At the GGA-PBEsol level, Mg4Zn3O7 (space group R3m) shows a length of lattice vector a of 3.000 Å, a lattice parameter c of 51.27 Å, a volumetric mass density of 5.053 g/cc, an average nearest-neighbor distance of 2.111 Å, a d<sub>min</sub>(O–first shell) of 2.097 Å and a maximum distance from O to its first-shell neighbors of 2.139 Å.